Simulation summary

compound, space group, case, functional, remark, result, expt.
orthorhombic AlP3Si, Pnma, -, r²SCAN, -, calculated band gap 0.52 eV, -
LiAlH4, I-4, -, r²SCAN, -, density 0.68 g/cm³; energy above competing phases 42 meV/atom; cohesive energy 2.60 eV/atom, "LiAlH4 (P21/c): density 0.917 g/cm³ (298 K), cohesive energy 1472.7 kJ/mol, or 2.5439 eV per atom (298.15 K, atomisation enthalpy at 298 K)"
KCdGeAs2, P-1, -, r²SCAN+rVV10, -, mean electron mass 0.44 electron masses, -
tetragonal Au5Cd4K, P4/mmm, -, r²SCAN, -, density 11.63 g/cm³; cohesive energy 2.41 eV/atom; states at Fermi level 0.26 per eV per atom, -
KBH4, F-43m, -, "r²SCAN, of the electrons alone, at long wavelengths", -, refractive index 1.436; birefringence 0.000, "refractive index 1.494 (cubic, at 589 nm)"
hexagonal lithium iodide, -, -, r²SCAN+rVV10, -, Fröhlich coupling α of the electrons 1.23; binding of the electrons' large polaron 52.4 meV; Fröhlich coupling α of the holes 2.56; binding of the holes' large polaron 111.3 meV; mean energy of the longitudinal polar phonons 42 meV; static permittivity behind the polarons 4.8, -
tetragonal Br2Cl2K2Mg, I4/mmm, -, the Bethe-Salpeter equation (on r²SCAN's bands), -, total oscillator strength of the first bright exciton 4.03 per nm³; height of the lowest singlet exciton above the lowest triplet 142.9 meV; best-polarised oscillator strength of the first bright exciton 6.0 per nm³; binding energy of the lowest singlet exciton by the Bethe-Salpeter equation 0.842 eV; height of the first bright exciton above the lowest singlet 0.000 meV; separation of the lowest singlet from the first that isn't dark 0.000 meV, -
orthorhombic S2SnZn, Pnma, "gap: HSE06, wavelength: 589, thickness: 500", "r²SCAN with independent particles and HSE06's gap, where absorption reaches 1 per μm", "by direct transitions alone, 0.57 eV above the indirect gap", photon energy at which absorption reaches 1 per μm 2.80 eV, -
trigonal K2PtSr2, P-3m1, -, r²SCAN, -, density 2.89 g/cm³; energy above competing phases 37 meV/atom; cohesive energy 2.58 eV/atom; states at Fermi level 0.51 per eV per atom, -
monoclinic Na2O3Pb2, C2/m, -, r²SCAN, -, mean electron mass 0.62 electron masses, -
rhombohedral Li3NiSi, R3m, -, "phonons alone in PBEsol, at 300 K", -, mean free path of electrons at 300 K 14.9 nm, -
tetragonal Ir4MgRh4, I4/mmm, "wavelength: 633, thickness: 10", "PBEsol, from the optical spectrum", -, plasma energy of the free electrons 4.48 eV, -